First-principles data

| crystal | space group | case | method | remark | result |
|---|---|---|---|---|---|
| Zr2N2Te | Pnma, no. 62 | - | r2SCAN+rVV10 | - | ρ 6.90 g cm⁻³; E_compound − E_competing phases 259 meV/atom; atomization energy per atom 6.26 eV per atom |
| Mg25SnSe27 | Imm2, no. 44 | - | r2SCAN+rVV10 | - | compression modulus 65 GPa |
| MgZnO2 | P4/mmm | interstitial H | a hydrogen-like model (on r2SCAN's band mass) | a hydrogen-like estimate | defect donor level below the conduction band edge 0.01 eV; depth of the deepest CTL from the closest band edge 0.01 eV |
| BaLu2S4 | Cmcm, no. 63 | - | the study of doping limits (r2SCAN, against HSE06's band edges) | - | p-type pinning level E_pin − E_VBM 0.10 eV; n-type Fermi-level limit below EC -1.37 eV; larger of the n-type and p-type doping limits 0.10 eV |
| ZnReO3F3 | Pmn21 | (010) surface | r2SCAN+rVV10 | - | semilocal ionization energy 9.01 eV; electron affinity (semilocal DFT) 5.31 eV |
| Pd3PtGa4 | R3 | - | r2SCAN meta-GGA | - | mean atomic volume 14.8 Å^3/atom |
| AgInSi2O6 | C2/c, no. 15 | Cd_In center | the study of a defect (r2SCAN, against HSE06's band edges, with one trapped carrier's self-interaction removed) | - | defect formation energy (DFE) with EF at the center of the band gap, under defect-favoring growth conditions 0.15 eV |
| Sr3Lu4O9 | R32 | - | r2SCAN meta-GGA | - | E_f -3.48 eV per atom |
| Ba3PbO5 | P4/ncc, no. 130 | - | r2SCAN+rVV10 | - | ρ 6.71 g cm⁻³; E_compound − E_competing phases 80 meV/atom; atomization energy per atom 4.97 eV per atom |
| Pt2MoP7F24 | R3m, no. 160 | - | r2SCAN+rVV10 | the magnetic order is undecided | magnetic moment per atom 0.09 μB/atom |
| BeCdSn2P4(103) slab | I-4, no. 82 | - | r2SCAN meta-GGA | may be polar | surface energy per unit area 0.85 J m⁻² |
| LiAgHgGeSe4 | I-4 | - | HSE06 with spin-orbit coupling | - | theoretical band gap Eg 1.23 eV |
| La3AsTe3 | I4132 | - | r2SCAN+rVV10 | - | compression modulus 39 GPa |
| Rh2RuS4(100) slab | C2/m, no. 12 | - | r2SCAN+rVV10 | - | work function 5.50 eV |
| CoNi2(010) slab | Cmcm, no. 63 | - | r2SCAN meta-GGA | - | surface energy per unit area 2.34 J m⁻² |
| Na3PtAg2Sn3(10-11) slab | P-62m, no. 189 | - | r2SCAN meta-GGA | - | surface energy per unit area 0.62 J m⁻² |
| Bi2O3 | Cmcm, no. 63 | ion: Cu, by: interstitial, charge: 1, directions: 1 | HSE06 (on a learned potential's structures, which DFT didn't relax again where its forces were small, with any size correction from that potential's own relaxations, and in HSE06's lattice) | - | migration barrier for interstitial Cu⁺ along the easiest path, by HSE06 0.31 eV |
| ordered Ba0.5Ca0.5H2(112) slab | Pnma, no. 62 | - | r2SCAN meta-GGA | - | E_vac − E_VBM 4.42 eV |
| Ru2Nb3O10 | Pna2_1, no. 33 | neutral V_O center | r2SCAN meta-GGA | - | change in total cell magnetization due to one vacancy 0.00 Bohr magnetons |
| Hf2In(10-11) slab | P6_3/mmc, no. 194 | - | r2SCAN meta-GGA | - | surface energy per unit area 1.57 J m⁻² |
| K4CdAs2 | R-3m | - | r2SCAN meta-GGA | - | ρ 2.59 g cm⁻³; E_compound − E_competing phases -50 meV/atom; atomization energy per atom 2.02 eV per atom |
| In2GaN3 | Cc, no. 9 | - | r2SCAN meta-GGA | - | magnetic moment per atom 0.00 μB/atom |
| Ta2TcB2 | Cmmm, no. 65 | - | r2SCAN meta-GGA | - | E_f -0.80 eV per atom |
| HfW7N12 | P-31m, no. 162 | - | r2SCAN meta-GGA | - | mean atomic volume 11.2 Å^3/atom |
| Mn4ScN5 | R-3m | neutral N vacancy | r2SCAN meta-GGA | - | change in total cell magnetization due to one vacancy 0.33 Bohr magnetons |
| CaYGaGeO6 | Pm, no. 6 | - | DD-r2SCANH with spin-orbit coupling | - | theoretical band gap Eg 6.32 eV |
| MgTaZn6(331) slab | Fm-3m, no. 225 | - | r2SCAN meta-GGA | - | surface energy per unit area 1.56 J m⁻² |
| MnCoPtSn | F-43m, no. 216 | - | r2SCAN meta-GGA | - | magnetic moment per atom 1.50 μB/atom |
| Li2HgSn2F12 | P312 | - | r2SCAN+rVV10 | - | compression modulus 56 GPa |
| CmHf6N9 | R-3, no. 148 | neutral V_N center | r2SCAN meta-GGA | - | change in total cell magnetization due to one vacancy 0.06 Bohr magnetons |
| Mo3Ga3Si2As | C2 | - | r2SCAN+rVV10 | - | compression modulus 190 GPa |
| NiCu16ZnGe6(001) slab | Pm, no. 6 | - | r2SCAN meta-GGA | on the Cu2ZnGe3 side of (001), next to Cu and Ni | DFT-r2SCAN energy of side-by-side H2 dissociation products -0.03 eV |